Calculated properties

| Formula | Space group | Method | Result |
|---|---|---|---|
| tetragonal Ir<sub>4</sub>CoY<sub>2</sub>P<sub>3</sub> | No. 115 | r²SCAN | largest sphere-integrated spin magnetic moment 1.72 Bohr magnetons |
| trigonal PtPdTeO<sub>6</sub> | No. 163 | r²SCAN | largest sphere-integrated spin magnetic moment 1.29 Bohr magnetons; average spin splitting in the highest 1 eV of occupied states 0.021 eV; average spin splitting in the lowest 1 eV of unoccupied states 0.022 eV; energy by which the best altermagnetic configuration is favored over the best non-altermagnetic one 16 meV per magnetic atom |
| SrCoF6 | C2/m | r2SCAN+U | largest sphere-integrated spin magnetic moment 0.89 Bohr magnetons |
| Cu(H2PO2)2 | Pbca | r2SCAN+rVV10 | largest sphere-integrated spin magnetic moment 0.72 Bohr magnetons; average spin splitting in the highest 1 eV of occupied states 0.003 eV; average spin splitting in the lowest 1 eV of unoccupied states 0.00 eV; energy by which the best altermagnetic configuration is favored over the best non-altermagnetic one 0.1 meV per magnetic atom |
| orthorhombic Co<sub>5</sub>MnMg<sub>2</sub>B<sub>2</sub> | No. 55 | r²SCAN | largest sphere-integrated spin magnetic moment 3.33 Bohr magnetons; average spin splitting in the highest 1 eV of occupied states 0.019 eV; average spin splitting in the lowest 1 eV of unoccupied states 0.039 eV |
| orthorhombic OsPuB<sub>4</sub> | No. 55 | r²SCAN | largest sphere-integrated spin magnetic moment 4.30 Bohr magnetons; energy by which the best altermagnetic configuration is favored over the best non-altermagnetic one -94 meV per magnetic atom |
| orthorhombic Ga<sub>3</sub>Co<sub>2</sub>Zr<sub>3</sub> | No. 63 | r²SCAN | largest sphere-integrated spin magnetic moment 1.10 Bohr magnetons; energy by which the best altermagnetic configuration is favored over the best non-altermagnetic one -52 meV per magnetic atom |
| orthorhombic Rh<sub>2</sub>MnSr<sub>2</sub> | No. 71 | r²SCAN | largest sphere-integrated spin magnetic moment 3.95 Bohr magnetons |
| BaCa2MnSe4 | Cmcm | r2SCAN+rVV10 | largest sphere-integrated spin magnetic moment 4.13 Bohr magnetons |
| hexagonal Sc<sub>10</sub>As<sub>3</sub>P<sub>3</sub> | No. 189 | r²SCAN | largest sphere-integrated spin magnetic moment 0.23 Bohr magnetons; average spin splitting in the highest 1 eV of occupied states 0.002 eV; average spin splitting in the lowest 1 eV of unoccupied states 0.003 eV; max. current spin polarization P<sub>max</sub> 0.0 %; energy by which the best altermagnetic configuration is favored over the best non-altermagnetic one 1.2 meV per magnetic atom |
| rhombohedral KFeC<sub>2</sub>O<sub>6</sub> | No. 148 | r2SCAN+U | largest sphere-integrated spin magnetic moment 4.06 Bohr magnetons |
| triclinic CoCu<sub>3</sub>Cs<sub>2</sub>F<sub>12</sub> | No. 1 | r2SCAN+U | largest sphere-integrated spin magnetic moment 3.07 Bohr magnetons |
| Na2CoO3 | #12 | r2SCAN+U | largest sphere-integrated spin magnetic moment 1.00 Bohr magnetons |
| tetragonal ZnCo<sub>5</sub>Hf<sub>2</sub>B<sub>2</sub> | No. 127 | r²SCAN | largest sphere-integrated spin magnetic moment 0.58 Bohr magnetons; average spin splitting in the highest 1 eV of occupied states 0.043 eV; average spin splitting in the lowest 1 eV of unoccupied states 0.031 eV; max. current spin polarization P<sub>max</sub> 11 %; energy by which the best altermagnetic configuration is favored over the best non-altermagnetic one 0.2 meV per magnetic atom |
| rhombohedral VCaO<sub>2</sub> | No. 166 | r2SCAN+U | largest sphere-integrated spin magnetic moment 2.20 Bohr magnetons |
| Ra2CuAmO6 | I4/mmm | r2SCAN+U | largest sphere-integrated spin magnetic moment 3.28 Bohr magnetons |
| monoclinic MnN<sub>2</sub>H<sub>6</sub>Cl<sub>2</sub> | No. 12 | r2SCAN+U+rVV10 | largest sphere-integrated spin magnetic moment 4.25 Bohr magnetons |
| triclinic PtAgLi<sub>2</sub>Cl<sub>8</sub> | No. 2 | r²SCAN | largest sphere-integrated spin magnetic moment 0.27 Bohr magnetons |
| orthorhombic Pt<sub>3</sub>NiCaB | No. 65 | r²SCAN | largest sphere-integrated spin magnetic moment 0.77 Bohr magnetons |
| tetragonal Tc<sub>2</sub>BaF<sub>11</sub> | No. 140 | r²SCAN | largest sphere-integrated spin magnetic moment 1.31 Bohr magnetons; energy by which the best altermagnetic configuration is favored over the best non-altermagnetic one -3.7 meV per magnetic atom |
| orthorhombic MgScY<sub>14</sub> | No. 38 | r²SCAN | largest sphere-integrated spin magnetic moment 0.61 Bohr magnetons |
| orthorhombic Sn<sub>4</sub>FeLa<sub>2</sub> | No. 38 | r²SCAN | largest sphere-integrated spin magnetic moment 2.65 Bohr magnetons |
| hexagonal Mo<sub>2</sub>Cs<sub>3</sub>Cl<sub>9</sub> | No. 194 | r2SCAN+U+rVV10 | largest sphere-integrated spin magnetic moment 2.05 Bohr magnetons; energy by which the best altermagnetic configuration is favored over the best non-altermagnetic one -1.8 meV per magnetic atom |
| CaY2ScCo | #123 | r²SCAN | largest sphere-integrated spin magnetic moment 0.59 Bohr magnetons |